Simulation summary

With r2SCAN meta-GGA, we obtain for the (11-20) face of AlBNP (P3m1, No. 156) (11.1 Å slab) an electron affinity (EA) of 3.25 eV.
Calculations on the (11-20) surface of SrAl2Si2 (P-3m1) (8.4 Å film) with DFT (PBE) yield an electron affinity (EA) of 3.18 eV.